Q: What does BEEF-vdW on rescaled rev-vdW-DF2 geometries give for the O_Ta defect 4.0 Å beneath the Al-terminated (110) surface of Al3Ta (relaxed O position: off-site) (remark: the same calculation in rev-vdW-DF2 missed its lab check on pure metals)?
A: The ΔE for host + H2O(g) → host with O replacing one Ta + H2(g) + Ta(s) is 0.95 eV.

Task: estimate the LAK result for O in place of N in the a-HfO2 stack between TaN(001) electrodes, with an added 4.8 O/nm² (N = 8.0×10¹³ cm⁻², 0.9 Å from the electrode's outermost plane at interface 1, site with 1 Hf and 5 Ta bonds) (remark: one site in one model; only its sign was checked against measurements).
Answer: ΔΦ_B,n (> 0 when the effective work function increases) -0.02 eV